Relaxed structures from a DFT study of interstitial O near the interface of amorphous HfO2 on amorphous InGa3Zn2O8

They can include metastable forms and reference structures, such as a clean host or a free molecule. Learned potentials proposed many of the starting structures, and made any amorphous part.

A periodic cell (Ga30Hf40In10O161Zn20, charge +1, net moment 1 μB), relaxed in r2SCAN:
261
Lattice="11 0 0 0 11 0 0 0 25.96" pbc="T T T"
O 6.3 8.399 0
Ga 0.881 4.849 0.191
O 0.618 1.319 0.362
Ga 1.817 9.349 0.544
O 4.518 5.742 0.734
O 4.286 10.987 0.657
O 0.554 8.036 0.818
O 3.454 8.457 0.906
Zn 4.765 1.888 0.976
O 10.28 5.83 0.95
In 9.724 2.439 1.073
O 7.698 9.958 1.332
Zn 7.278 0.85 1.718
O 1.832 5.503 1.688
O 7.18 5.862 1.702
Zn 7.085 7.965 1.769
In 9.786 9.817 1.82
O 1.036 10.36 1.929
Ga 1.394 1.29 2.109
O 6.218 2.616 2.135
Zn 5.706 4.57 2.059
Ga 4.501 9.772 2.085
O 3.15 2.018 2.167
Ga 0.507 6.772 2.276
O 9.041 7.778 2.321
O 0.584 3.027 2.373
In 3.465 6.762 2.446
O 9.335 0.865 2.464
Ga 8.898 5.609 2.511
O 8.902 3.722 2.552
Zn 2.616 3.83 2.684
O 5.232 8.075 2.84
O 5.765 0.057 2.983
O 1.706 7.856 3.165
O 4.233 4.879 3.36
O 3.344 10.16 3.477
Zn 7.546 2.873 3.61
O 10.585 5.796 3.566
Zn 4.048 1.01 3.689
Ga 1.503 9.669 3.717
Ga 0.144 4.059 3.872
O 10.292 9.641 3.985
O 1.165 0.759 4.055
O 8.164 6.049 4.27
In 10.076 0.791 4.488
In 9.044 7.949 4.468
Ga 6.737 10.649 4.468
O 1.878 4.245 4.567
Ga 5.446 7.88 4.683
O 7.092 8.884 4.695
O 3.466 6.881 4.844
O 8.018 0.958 4.942
O 10.209 2.958 5.02
O 6.604 3.539 5.104
Ga 3.456 5.03 5.128
O 3.686 1.972 5.256
Ga 7.199 5.185 5.521
O 1.599 9.332 5.58
O 5.885 6.436 5.697
O 5.867 0.238 5.984
In 1.891 1.282 5.992
Ga 2.735 8.023 6.058
Zn 5.057 2.899 6.165
O 4.541 8.699 6.295
O 9.69 7.905 6.451
O 10.802 0.332 6.553
Zn 10.987 9.316 6.646
Ga 7.46 1.105 6.764
Ga 10.382 3.362 6.793
O 4.051 4.535 6.816
Ga 4.704 10.382 7.084
O 7.935 5.175 7.238
O 1.033 2.69 7.292
O 10.5 5.115 7.306
O 3 0.033 7.373
Zn 5.59 7.245 7.367
O 6.296 2.303 7.577
O 9.049 2.278 7.581
Ga 9.11 6.588 7.581
O 1.975 7.413 7.629
O 8.288 10.736 7.812
Zn 1.043 5.756 8.057
Ga 9.926 0.583 8.216
O 7.334 7.604 8.276
O 5.727 10.312 8.598
In 7.631 3.623 8.666
Ga 4.165 4.684 8.741
O 0.317 9.828 8.657
O 4.449 6.71 8.83
Ga 7.401 9.399 8.831
Ga 2.135 10.372 8.863
Zn 1.726 2.665 9.004
O 3.739 2.883 9.093
Zn 5.446 1.561 9.161
O 10.1 6.936 9.194
Ga 2.742 7.403 9.387
O 5.969 4.711 9.491
O 2.33 5.459 9.531
O 3.359 9.179 9.551
O 1.896 0.801 9.943
Ga 10.671 8.703 10.035
O 9.886 0.959 10.055
In 6.197 6.713 10.092
O 7.08 2.188 10.164
O 8.867 9.248 10.178
O 8.93 4.083 10.334
Ga 9.749 5.698 10.492
O 6.389 8.828 10.508
O 1.264 7.807 10.577
Ga 4.787 9.881 10.617
O 4.759 0.687 10.674
O 1.189 3.159 10.778
Ga 8.276 1.091 10.974
In 3.324 2.073 11.136
Zn 0.499 0.463 11.176
O 8.157 6.519 11.226
Ga 1.893 4.861 11.413
O 3.59 4.108 11.6
Zn 7.42 3.631 11.716
O 0.008 5.293 11.697
Ga 7.831 9.135 11.727
O 0.058 9.619 11.83
O 5.164 6.63 11.872
In 10.455 3.074 12.149
O 7.488 10.896 12.156
O 7.849 5.756 12.306
O 4.469 9.35 12.345
O 8.518 2.151 12.5
Ga 4.845 4.996 12.532
Ga 1.134 8.068 12.479
O 2.098 6.366 12.783
O 3.021 1.091 12.912
O 0.206 1.244 12.94
O 6.101 3.78 13.061
Zn 5.678 8.05 13.15
O 7.621 8.246 13.254
O 1.34 3.76 13.353
O 10.59 7.424 13.379
Zn 10.387 10.437 13.463
Zn 3.447 10.28 13.577
O 9.756 4.158 13.846
Hf 0.229 5.535 13.88
O 2.125 8.662 14.021
Hf 7.386 0.929 14.095
Hf 1.865 2.05 14.184
O 4.268 5.283 14.301
Zn 9.013 7.632 14.505
O 8.846 10.747 14.641
Hf 3.159 6.943 14.657
O 5.716 1.908 14.945
O 4.929 7.924 14.922
Hf 5.358 3.857 15.216
O 0.265 10.486 15.16
O 6.161 10.514 15.213
O 8.519 2.166 15.336
O 1.637 5.727 15.33
O 3.025 10.893 15.38
O 3.203 2.888 15.51
O 7.081 4.942 15.621
O 10.018 5.97 15.599
O 0.691 1.915 15.832
Hf 8.95 4.171 15.756
Hf 9.96 0.835 16.082
O 8.035 7.957 16.101
Hf 1.564 9.433 16.163
Hf 4.716 0.621 16.289
Hf 6.185 8.772 16.366
O 2.71 7.677 16.571
O 10.98 8.097 16.791
O 10.96 4.05 16.96
Hf 0.628 6.174 17.052
Hf 1.885 2.99 17.198
O 5.297 3.998 17.202
O 4.723 9.791 17.444
O 9.923 10.405 17.537
O 5.488 7.206 17.583
O 6.048 1.174 17.714
O 8.428 4.29 17.711
Hf 9.088 8.495 17.799
O 3.52 1.779 17.867
O 9.591 1.858 17.861
Hf 6.79 5.569 17.857
O 2.091 10.123 17.901
O 2.154 4.85 17.997
O 7.333 9.587 18.022
Hf 3.67 8.078 18.407
O 1.073 1.798 18.658
O 8.204 6.822 18.683
Hf 5.285 2.792 18.873
Hf 10.081 3.654 18.858
O 10.748 5.759 18.876
O 1.687 7.546 19.019
Hf 10.172 0.474 19.242
Hf 2.706 0.483 19.348
Hf 6.568 0.016 19.355
O 6.126 4.713 19.517
O 3.856 6.42 19.639
O 10.118 8.406 19.578
O 6.985 2.095 19.852
Hf 1.802 5.644 19.915
O 4.685 0.94 20.016
O 3.463 9.435 20.008
O 8.872 4.514 20.237
O 0.825 10.751 20.196
O 8.474 10.822 20.158
O 0.748 3.933 20.314
O 4.165 3.436 20.447
Hf 9.457 6.474 20.441
O 9.888 2.106 20.464
Hf 0.913 8.751 20.538
O 6.224 9.794 21
O 2.384 1.594 21.148
Hf 4.748 5.323 21.193
Hf 7.646 3.299 21.317
O 0.406 6.766 21.279
O 8.083 7.682 21.333
Hf 0.588 2.334 21.523
O 2.679 5.602 21.741
Hf 4.418 9.052 21.851
Hf 8.179 9.622 21.85
Hf 4.217 2.016 22.033
O 6.637 4.906 22.032
O 5.322 7.19 22.001
O 10.32 9.454 21.97
O 2.321 8.436 22.086
O 6.234 2.151 22.514
O 9.135 5.681 22.452
O 4.232 10.962 22.52
O 4.242 3.98 22.912
O 8.708 2.821 22.968
Hf 7.261 6.675 22.953
O 0.485 3.494 23.133
Hf 1.659 6.771 23.074
O 0.453 0.948 23.223
O 7.258 8.704 23.516
O 8.721 10.765 23.516
Hf 10.72 10.165 23.777
Hf 9.66 4.394 23.898
O 3.183 1.715 24.031
O 0.372 8.207 23.979
O 4.289 8.916 24.006
Hf 7.109 2.199 24.41
O 3.12 6.362 24.403
O 0.336 5.793 24.512
O 5.811 5.969 24.474
Hf 3.934 10.854 24.552
O 6.076 0.305 24.678
Hf 1.276 2.188 24.661
O 8.517 6.525 24.722
Hf 4.15 4.486 24.797
O 1.917 10.289 24.943
O 8.054 3.902 25.111
Hf 7.52 9.975 25.161
O 5.431 3.006 25.407
Hf 10.214 7.355 25.395
Hf 4.651 7.461 25.355
O 10.692 3.498 25.531
O 2.345 3.822 25.487
O 9.631 9.411 25.528
Zn 7.213 5.472 25.807
O 8.206 1.25 25.886

A periodic cell (Ga30Hf40In10O161Zn20, charge +2), relaxed in r2SCAN:
261
Lattice="11 0 0 0 11 0 0 0 25.96" pbc="T T T"
O 6.295 8.383 0.016
Ga 0.862 4.841 0.19
O 0.618 1.329 0.384
Ga 1.806 9.356 0.553
O 4.524 5.734 0.731
O 4.294 10.982 0.662
O 0.469 8.103 0.866
O 3.441 8.448 0.901
Zn 4.759 1.889 0.975
O 10.271 5.84 0.96
In 9.74 2.42 1.097
O 7.673 9.953 1.327
Zn 7.263 0.836 1.724
O 1.834 5.507 1.671
O 7.183 5.852 1.701
Zn 7.08 7.952 1.77
In 9.805 9.788 1.82
O 1.065 10.374 1.95
Ga 1.408 1.29 2.132
O 6.224 2.603 2.14
Zn 5.708 4.564 2.063
Ga 4.502 9.761 2.087
O 3.16 2.025 2.177
Ga 0.524 6.769 2.276
O 8.98 7.782 2.338
O 0.589 3.028 2.395
In 3.481 6.754 2.45
O 9.322 0.83 2.47
O 8.889 3.709 2.547
Ga 8.902 5.598 2.525
Zn 2.628 3.838 2.698
O 5.241 8.07 2.847
O 5.79 0.052 2.993
O 1.732 7.849 3.156
O 4.25 4.881 3.37
O 3.366 10.155 3.489
Zn 7.559 2.851 3.63
O 10.594 5.798 3.562
Zn 4.064 1.004 3.693
Ga 1.521 9.655 3.734
Ga 0.171 4.067 3.901
O 10.312 9.611 3.976
O 1.172 0.746 4.073
O 8.18 6.024 4.287
In 10.084 0.771 4.506
In 9.052 7.932 4.501
Ga 6.743 10.627 4.493
O 1.907 4.27 4.569
Ga 5.443 7.854 4.705
O 7.093 8.86 4.708
O 3.493 6.89 4.863
O 8.024 0.942 4.957
O 10.234 2.954 5.031
O 6.63 3.518 5.126
Ga 3.487 5.037 5.16
O 3.693 1.954 5.261
Ga 7.224 5.165 5.553
O 1.633 9.318 5.599
O 5.889 6.398 5.705
O 5.875 0.213 6.012
In 1.911 1.224 6.014
Ga 2.766 8.011 6.11
Zn 5.074 2.867 6.164
O 4.581 8.67 6.359
O 9.741 7.875 6.464
O 10.808 0.3 6.562
Zn 0.017 9.293 6.677
Ga 7.46 1.083 6.786
Ga 10.44 3.369 6.804
O 4.08 4.487 6.837
Ga 4.739 10.352 7.142
O 1.058 2.632 7.311
O 10.515 5.114 7.32
O 7.924 5.181 7.288
O 3.038 0.021 7.407
Zn 5.693 7.216 7.394
O 6.301 2.3 7.595
O 9.081 2.283 7.573
Ga 9.123 6.596 7.634
O 2.036 7.394 7.683
O 8.303 10.721 7.816
Ga 9.925 0.592 8.213
O 7.413 7.628 8.25
Zn 0.941 5.844 8.251
In 7.707 3.588 8.673
O 0.382 9.796 8.673
O 5.768 10.4 8.671
Ga 4.206 4.626 8.756
O 4.564 6.618 8.847
Ga 7.468 9.386 8.898
Ga 2.183 10.322 8.889
Zn 1.76 2.621 9.021
Zn 5.456 1.55 9.197
O 3.768 2.825 9.166
O 10.197 6.886 9.239
Ga 2.887 7.363 9.392
O 3.478 9.163 9.516
O 6.004 4.572 9.598
O 2.388 5.427 9.564
O 1.948 0.752 9.987
O 9.895 0.963 10.046
Ga 10.73 8.655 10.032
O 7.186 1.993 10.074
In 6.285 6.603 10.184
O 8.948 9.272 10.196
O 8.878 4.135 10.459
O 6.415 8.792 10.505
O 1.412 7.826 10.561
Ga 4.884 9.895 10.586
O 1.085 3.146 10.74
Ga 9.534 5.864 10.7
O 4.852 0.723 10.809
Ga 8.3 0.858 11.028
Zn 0.472 0.405 11.133
In 3.285 1.98 11.237
O 8.079 6.797 11.216
Ga 1.826 4.799 11.364
Zn 7.187 3.429 11.51
O 3.496 4.005 11.702
O 0.015 5.402 11.674
Ga 7.924 8.72 11.746
O 4.946 6.696 11.812
O 0.152 9.548 11.864
In 10.236 3.118 12.011
O 7.696 10.601 12.236
O 4.45 9.43 12.328
Ga 1.406 8.11 12.417
O 8.288 2.059 12.495
Ga 4.673 5.069 12.525
O 10.925 1.244 12.787
O 2.144 6.333 12.832
O 6.233 4.189 12.892
O 2.763 0.945 12.955
Zn 5.517 8.052 13.13
O 9.764 7.109 13.183
O 1.223 3.718 13.324
O 7.39 8.187 13.44
Zn 10.397 10.341 13.489
O 10.957 7.69 13.74
Zn 3.493 10.281 13.671
O 9.682 4.189 13.776
Hf 0.235 5.524 13.846
Hf 7.378 0.773 14.084
Hf 1.449 1.921 14.113
O 2.223 8.654 14.053
O 4.348 5.233 14.393
Zn 8.341 6.89 14.622
O 5.672 2.046 14.654
O 8.922 10.653 14.716
Hf 3.176 6.886 14.755
Hf 5.87 4.042 14.973
O 4.901 7.94 14.967
O 0.575 10.905 15.076
O 8.364 2.104 15.339
O 6.085 10.626 15.259
O 7.476 5.138 15.398
O 1.659 5.62 15.37
O 2.883 2.372 15.519
O 0.126 2.367 15.641
O 10.111 5.887 15.621
O 3.329 10.566 15.565
Hf 9.292 3.955 15.823
Hf 9.884 0.837 16.097
Hf 4.581 1.043 16.105
Hf 1.556 9.482 16.171
O 7.824 7.743 16.274
Hf 6.118 8.888 16.453
O 2.649 7.67 16.609
O 10.975 8.119 16.711
O 5.526 3.983 16.951
O 10.995 4.136 17.142
Hf 0.696 6.23 17.082
Hf 1.807 3.03 17.166
O 10.148 10.391 17.49
O 5.938 1.233 17.59
O 8.443 4.327 17.636
O 5.404 7.209 17.552
Hf 9.134 8.498 17.739
Hf 6.874 5.714 17.766
O 7.508 9.748 17.838
O 9.485 1.863 17.866
O 3.512 1.957 17.902
O 2.171 10.085 17.897
O 2.217 4.852 18.03
O 4.946 9.732 17.965
O 1.034 1.735 18.479
Hf 3.651 8.108 18.452
O 8.231 6.883 18.73
Hf 5.306 2.905 18.762
Hf 10.011 3.675 18.922
O 10.741 5.8 18.915
O 1.636 7.537 19.001
Hf 10.072 0.436 19.236
Hf 6.401 10.966 19.206
Hf 2.683 0.524 19.313
O 6.049 4.857 19.358
O 10.122 8.478 19.541
O 3.814 6.504 19.705
O 6.919 2.137 19.777
Hf 1.763 5.638 19.928
O 4.634 0.945 19.985
O 3.237 9.451 20.106
O 8.357 10.822 20.104
O 8.805 4.557 20.246
O 0.772 10.819 20.177
O 0.712 3.898 20.294
O 4.231 3.46 20.418
O 9.846 2.101 20.454
Hf 9.457 6.522 20.457
Hf 0.958 8.8 20.531
O 6.14 9.765 20.926
O 2.359 1.647 21.1
Hf 4.744 5.343 21.163
Hf 7.616 3.256 21.3
O 0.402 6.809 21.282
O 8.06 7.709 21.335
Hf 0.545 2.298 21.535
O 2.652 5.585 21.749
Hf 8.095 9.652 21.801
Hf 4.369 9.058 21.863
O 10.272 9.487 21.937
Hf 4.211 2.019 21.977
O 6.636 4.908 21.962
O 5.299 7.192 22.021
O 2.282 8.444 22.159
O 6.225 2.145 22.503
O 9.13 5.707 22.469
O 4.215 10.974 22.515
O 8.703 2.805 22.948
O 4.241 3.977 22.89
Hf 7.232 6.681 22.941
O 0.469 3.483 23.127
Hf 1.624 6.77 23.08
O 0.429 0.936 23.224
O 7.186 8.719 23.491
O 8.661 10.777 23.491
Hf 10.659 10.157 23.748
Hf 9.651 4.38 23.878
O 3.162 1.724 24.016
O 0.325 8.209 23.983
O 4.281 8.931 24.017
Hf 7.094 2.193 24.403
O 3.1 6.36 24.41
O 0.306 5.793 24.522
O 5.791 5.961 24.46
Hf 3.915 10.871 24.552
O 6.061 0.314 24.679
Hf 1.264 2.177 24.666
O 8.468 6.58 24.733
Hf 4.132 4.475 24.777
O 1.914 10.3 24.956
O 8.023 3.919 25.067
Hf 7.489 9.959 25.13
Hf 4.625 7.454 25.344
O 5.418 3.001 25.401
Hf 10.179 7.354 25.401
O 10.665 3.493 25.532
O 2.324 3.82 25.474
O 9.58 9.418 25.51
Zn 7.192 5.477 25.8
O 8.18 1.259 25.913

A periodic cell (Ga30Hf40In10O161Zn20, charge +2), relaxed in r2SCAN:
261
Lattice="11 0 0 0 11 0 0 0 25.96" pbc="T T T"
O 6.303 8.395 0.007
Ga 0.87 4.843 0.191
O 0.6 1.318 0.371
Ga 1.808 9.351 0.552
O 4.52 5.739 0.735
O 4.298 10.986 0.657
O 0.493 8.084 0.854
O 3.447 8.455 0.903
Zn 4.758 1.893 0.974
O 10.277 5.841 0.955
In 9.716 2.438 1.08
O 7.681 9.958 1.325
Zn 7.26 0.844 1.717
O 1.834 5.515 1.673
O 7.179 5.862 1.703
Zn 7.085 7.962 1.761
In 9.801 9.805 1.814
O 1.052 10.375 1.94
Ga 1.391 1.3 2.113
O 6.225 2.613 2.138
Zn 5.708 4.57 2.074
Ga 4.504 9.774 2.086
O 3.148 2.028 2.162
Ga 0.52 6.775 2.276
O 8.989 7.789 2.334
O 0.58 3.04 2.372
In 3.475 6.769 2.445
O 9.315 0.851 2.461
Ga 8.893 5.617 2.53
O 8.897 3.728 2.556
Zn 2.614 3.841 2.681
O 5.246 8.084 2.837
O 5.781 0.068 2.985
O 1.719 7.864 3.16
O 4.231 4.887 3.359
O 3.358 10.168 3.484
Zn 7.56 2.863 3.633
O 10.584 5.812 3.562
Zn 4.051 1.02 3.684
Ga 1.511 9.678 3.721
Ga 0.141 4.072 3.874
O 10.286 9.643 3.978
O 1.156 0.769 4.056
O 8.171 6.051 4.296
In 10.067 0.792 4.497
In 9.033 7.962 4.491
Ga 6.741 10.673 4.49
O 1.876 4.275 4.556
Ga 5.452 7.886 4.691
O 7.089 8.907 4.708
O 3.489 6.906 4.836
O 8.008 1.01 4.941
O 10.213 2.97 5.022
O 6.589 3.579 5.083
Ga 3.451 5.057 5.126
O 3.669 2 5.233
Ga 7.213 5.197 5.569
O 1.596 9.343 5.582
O 5.901 6.456 5.723
O 5.863 0.276 5.99
In 1.876 1.309 5.987
Zn 5.04 2.933 6.128
Ga 2.743 8.042 6.056
O 4.546 8.72 6.299
O 9.701 7.922 6.463
O 10.8 0.364 6.571
Zn 10.982 9.348 6.658
Ga 7.453 1.175 6.78
Ga 10.382 3.396 6.794
O 4.025 4.554 6.815
Ga 4.699 10.405 7.073
O 1.04 2.725 7.292
O 7.953 5.17 7.287
O 10.524 5.15 7.286
O 3.002 0.072 7.364
Zn 5.612 7.282 7.388
O 6.257 2.383 7.539
O 9.049 2.327 7.589
Ga 9.126 6.599 7.595
O 2.008 7.416 7.628
O 8.291 10.767 7.769
Zn 1.071 5.763 8.051
Ga 9.899 0.644 8.234
O 7.364 7.634 8.272
O 5.717 10.35 8.602
Ga 4.199 4.704 8.725
O 0.339 9.83 8.655
In 7.65 3.64 8.785
Ga 7.426 9.438 8.811
Ga 2.139 10.386 8.845
O 4.497 6.741 8.86
Zn 1.766 2.643 8.986
Zn 5.432 1.578 9.114
O 3.778 2.879 9.103
O 10.111 6.935 9.215
Ga 2.788 7.426 9.375
O 5.965 4.713 9.488
O 2.385 5.463 9.51
O 3.379 9.21 9.526
O 7.165 1.932 9.869
O 1.921 0.801 9.951
Ga 10.686 8.687 10.008
O 9.927 1.029 10.082
In 6.281 6.692 10.113
O 8.895 9.309 10.131
O 8.916 4.123 10.491
O 6.411 8.841 10.49
Ga 9.714 5.762 10.57
O 1.303 7.805 10.565
Ga 4.827 9.909 10.55
O 4.801 0.728 10.679
O 1.281 3.178 10.769
Ga 8.269 1.144 10.994
Zn 0.513 0.391 11.158
In 3.332 2.09 11.155
O 8.219 6.718 11.286
Ga 1.946 4.913 11.355
O 3.611 4.11 11.66
O 0.056 5.278 11.67
Ga 7.876 9.12 11.68
O 0.033 9.577 11.82
O 5.204 6.628 11.882
In 10.523 3.027 12.044
O 7.557 10.889 12.164
O 4.484 9.398 12.298
O 8.471 2.178 12.518
Zn 7.914 4.076 12.512
Ga 4.913 4.985 12.547
O 7.97 6.067 12.547
Ga 1.127 8.047 12.466
O 2.098 6.339 12.776
O 3.012 1.061 12.899
O 0.183 1.203 12.908
Zn 5.661 8.088 13.107
O 6.156 3.815 13.182
O 7.57 8.414 13.306
O 1.227 3.679 13.415
O 10.593 7.395 13.369
Zn 10.339 10.397 13.45
Zn 3.428 10.26 13.557
O 9.593 4.196 13.716
Hf 0.212 5.499 13.841
O 2.136 8.65 13.99
Hf 7.369 0.905 14.086
Hf 1.833 1.968 14.203
O 4.257 5.269 14.306
Zn 8.902 7.453 14.404
Hf 3.151 6.918 14.644
O 8.828 10.735 14.657
O 4.921 7.919 14.881
O 5.694 1.88 14.951
O 0.266 10.476 15.124
Hf 5.314 3.827 15.232
O 6.141 10.487 15.2
O 8.519 2.157 15.321
O 1.61 5.714 15.302
O 3 10.888 15.356
O 3.173 2.87 15.495
O 10 5.907 15.553
O 7.076 4.91 15.657
Hf 8.938 4.125 15.803
O 0.677 1.874 15.859
Hf 9.945 0.799 16.081
O 8.029 7.893 16.068
Hf 1.538 9.406 16.151
Hf 4.707 0.579 16.284
Hf 6.188 8.736 16.335
O 2.703 7.66 16.553
O 10.971 8.056 16.769
O 10.935 4.024 16.946
Hf 0.618 6.137 17.032
Hf 1.879 2.964 17.195
O 5.275 3.988 17.222
O 4.724 9.759 17.428
O 9.94 10.368 17.526
O 5.478 7.18 17.56
O 6.035 1.156 17.704
O 8.419 4.259 17.73
Hf 9.082 8.457 17.767
O 3.505 1.755 17.857
O 9.573 1.83 17.858
Hf 6.771 5.545 17.856
O 2.087 10.104 17.879
O 2.137 4.832 17.979
O 7.337 9.564 17.982
Hf 3.663 8.058 18.391
O 1.058 1.787 18.662
O 8.197 6.797 18.673
Hf 5.272 2.766 18.877
Hf 10.086 3.623 18.871
O 10.742 5.731 18.867
O 1.683 7.524 19.01
Hf 10.163 0.444 19.233
Hf 2.694 0.461 19.34
Hf 6.558 10.988 19.333
O 6.135 4.677 19.532
O 3.853 6.393 19.622
O 10.109 8.38 19.558
O 6.972 2.063 19.853
Hf 1.795 5.624 19.905
O 4.67 0.917 20.006
O 3.454 9.413 19.994
O 8.462 10.792 20.137
O 8.879 4.489 20.246
O 0.818 10.723 20.183
O 0.745 3.913 20.318
O 4.148 3.419 20.445
Hf 9.448 6.459 20.433
O 9.886 2.076 20.461
Hf 0.903 8.726 20.525
O 6.211 9.774 20.981
O 2.372 1.567 21.145
Hf 4.741 5.308 21.19
Hf 7.622 3.289 21.303
O 0.398 6.747 21.272
O 8.072 7.668 21.325
Hf 0.579 2.31 21.524
O 2.676 5.597 21.734
Hf 4.407 9.04 21.842
Hf 8.165 9.607 21.833
Hf 4.198 2 22.029
O 6.626 4.896 22.039
O 5.309 7.177 21.994
O 10.307 9.434 21.962
O 2.311 8.424 22.079
O 6.213 2.148 22.514
O 9.126 5.678 22.457
O 4.224 10.949 22.518
O 4.227 3.972 22.911
Hf 7.251 6.665 22.949
O 8.689 2.812 22.957
O 0.474 3.477 23.134
Hf 1.649 6.764 23.069
O 0.443 0.934 23.226
O 7.233 8.7 23.504
O 8.706 10.758 23.5
Hf 10.706 10.152 23.767
Hf 9.655 4.375 23.885
O 3.172 1.705 24.027
O 0.376 8.202 23.989
O 4.285 8.908 24.006
Hf 7.091 2.195 24.4
O 3.112 6.356 24.406
O 0.326 5.786 24.51
O 5.804 5.965 24.475
Hf 3.926 10.845 24.55
O 6.07 0.302 24.666
Hf 1.265 2.176 24.665
O 8.499 6.54 24.727
Hf 4.137 4.479 24.797
O 1.913 10.29 24.952
O 8.047 3.894 25.106
Hf 7.511 9.969 25.133
O 5.423 3.002 25.404
Hf 10.204 7.345 25.392
Hf 4.64 7.452 25.351
O 10.679 3.494 25.533
O 2.334 3.813 25.486
O 9.609 9.408 25.516
Zn 7.209 5.463 25.806
O 8.18 1.24 25.9
